Computed values

DFT-LDA gives tin bromide (SnBr₂) (space group C2/m) a lowest optical phonon at the zone centre (negative if imaginary) of 29.04 cm⁻¹.
DFT (PBEsol) predicts that intermetallic Cd₅Cu (space group Pmmm) has a lowest optical phonon at the zone centre (negative if imaginary) of 29.95 cm⁻¹.
DFT (PBEsol) predicts that indium gallium aluminum antimonide (In₃Ga₂Al₂Sb₇) (space group R3m) has a lowest optical phonon at the zone centre (negative if imaginary) of 22.22 cm⁻¹, a mean lattice thermal conductivity at 300 K of 9.509 W/(m K), a lattice thermal conductivity across the c axis at 300 K of 10.88 W/(m K), a lattice thermal conductivity along the c axis at 300 K of 6.773 W/(m K) and a mean lattice thermal conductivity at 300 K with a single isotope of each element of 9.596 W/(m K).
DFT (r2SCAN) predicts that ordered Cd₀.₅Zn₀.₅Se (space group Pmn2₁) has a lowest optical phonon at the zone centre (negative if imaginary) of 35.43 cm⁻¹, a mean lattice thermal conductivity at 300 K of 5.243 W/(m K) and a mean lattice thermal conductivity at 300 K with a single isotope of each element of 5.353 W/(m K).